PBE+D3(BJ) run on HfSnO4 (hafnium tin oxide) (space group #164), (0001) plane strained biaxially by -1% finished: energy relative to the unstrained cell = 3.751 meV/atom, mean in-plane stress, positive in tension = -4.170 GPa
GFN1-xTB (tight binding) run on C, 2D sheet, ΔL/L0 = +1% along the in-plane direction orthogonal to a shortest lattice vector, other dimensions clamped (remark: doubtful: the k-mesh, or the interpolation on it, may be too coarse) finished: energy relative to the unstrained cell = 2.692 meV/atom, uniaxial stress, positive in tension = 3.460 N/m
PET-OMat-S (machine-learned potential) run on SiGe (space group P63mc), +3% shear strain between [11-20] and [1-100] finished: energy relative to the unstrained cell = 3.089 meV/atom, shear stress = 1.521 GPa
PET-MAD-S 1.6 (machine-learned potential) run on HfSi5N8 (space group #82), ε_[001] = -1.6%, uniaxial finished: energy relative to the unstrained cell = 1.402 meV/atom, uniaxial stress, positive in tension = -2.557 GPa
CHGNet 0.3.0 (machine-learned potential) run on SnHfSeS3, 2D sheet, -1% uniaxial strain along the shortest lattice vector finished: energy relative to the unstrained cell = 0.296 meV/atom, uniaxial stress, positive in tension = -0.240 N/m
MACE-MPA-0 (machine-learned potential) run on δ-MoN (space group P63mc), -1% biaxial strain in the (0001) plane (remark: doubtful) finished: energy relative to the unstrained cell = 4.497 meV/atom, mean in-plane stress, positive in tension = -8.038 GPa
PBEsol run on zinc blende ZnS, (001) plane strained biaxially by +2% finished: energy relative to the unstrained cell = 4.251 meV/atom, mean in-plane stress, positive in tension = 1.750 GPa
MACE-MPA-0 (machine-learned potential) run on AlB2-type HfB2, uniaxial strain ∥ [0001]: +1.6%, transverse dimensions constant finished: energy relative to the unstrained cell = 3.100 meV/atom, uniaxial stress, positive in tension = 6.029 GPa
rigid-ion Morse (force field) run on ZrSiO4 (space group P4/nbm), +4.5% shear strain between [100] and [001] finished: energy relative to the unstrained cell = 8.014 meV/atom, shear stress = 5.772 GPa
r²SCAN run on SnSi11 (tin silicide) (space group #21), (001) in-plane biaxial strain of +1.6%, no out-of-plane cell relaxation (remark: doubtful) finished: energy relative to the unstrained cell = 6.306 meV/atom
PET-OMat-S (machine-learned potential) run on La2Ni5Cu5 (space group Amm2), -4.5% biaxial strain in the (001) plane finished: energy relative to the unstrained cell = 37.27 meV/atom, mean in-plane stress, positive in tension = -9.368 GPa
PET-OMat-S (machine-learned potential) run on Co2NiSi6 (cobalt nickel silicide) (space group #164), shear strain of +5.4% between the [1-100] and [11-20] directions finished: energy relative to the unstrained cell = 7.160 meV/atom, shear stress = 3.292 GPa
PBEsol run on Ca2NH (space group #164), uniaxial strain ∥ [0001]: -3%, transverse dimensions constant finished: energy relative to the unstrained cell = 5.331 meV/atom, uniaxial stress, positive in tension = -3.464 GPa
MACE-MPA-0 (machine-learned potential) run on Ta4Ru2N3 (tantalum ruthenium nitride) (space group #12), (001) plane strained biaxially by +0.75% finished: energy relative to the unstrained cell = 1.427 meV/atom, mean in-plane stress, positive in tension = 2.397 GPa
rigid-ion Morse (force field) run on Ba2ZrTiO6 (space group Pmm2), -2% biaxial strain in the (001) plane (remark: doubtful) finished: energy relative to the unstrained cell = 12.92 meV/atom, mean in-plane stress, positive in tension = -7.812 GPa
MACE-MPA-0 (machine-learned potential) run on intermetallic NiFe (space group #10), shear strain of +1.5% between the [100] and [010] directions finished: energy relative to the unstrained cell = 0.689 meV/atom, shear stress = 1.289 GPa
PET-OMAD-S (machine-learned potential) run on In3PSb2 (space group #139), ε_[001] = +1.6%, uniaxial finished: energy relative to the unstrained cell = 1.598 meV/atom, uniaxial stress, positive in tension = 1.170 GPa
WC run on K2S3 (potassium sulfide) (space group #36), (001) plane strained biaxially by +3% finished: energy relative to the unstrained cell = 5.870 meV/atom, mean in-plane stress, positive in tension = 1.132 GPa
GFN1-xTB (tight binding) run on Ga5AlN6 (gallium aluminum nitride) (space group #156), (10-10) in-plane biaxial strain of -3.6%, no out-of-plane cell relaxation finished: energy relative to the unstrained cell = 26.78 meV/atom, mean in-plane stress, positive in tension = -10.04 GPa
WC run on PtBi4 (space group P4/nbm), +5.4% shear strain between [110] and [001] (remark: doubtful: it includes the strain energy of another functional's geometry) finished: energy relative to the unstrained cell = 0.579 meV/atom
SCAN run on ordered Mg0.75Hg0.25O (space group #65), (100) plane strained biaxially by -2.25% finished: energy relative to the unstrained cell = 10.26 meV/atom, mean in-plane stress, positive in tension = -6.594 GPa
PET-MAD-S 1.6 (machine-learned potential) run on ordered Ge0.5Si2.5N4 (space group #6), (100) in-plane biaxial strain of -3.6%, no out-of-plane cell relaxation finished: energy relative to the unstrained cell = 52.56 meV/atom, mean in-plane stress, positive in tension = -23.56 GPa
PET-OMat-S (machine-learned potential) run on YHfC4 (yttrium hafnium carbide) (space group #47), (001) plane strained biaxially by +0.5% finished: energy relative to the unstrained cell = 0.894 meV/atom, mean in-plane stress, positive in tension = 2.717 GPa
PET-OMat-S (machine-learned potential) run on intermetallic Ir5CoAl6 (space group #65), ε_[100] = -1%, uniaxial finished: energy relative to the unstrained cell = 1.193 meV/atom, uniaxial stress, positive in tension = -2.849 GPa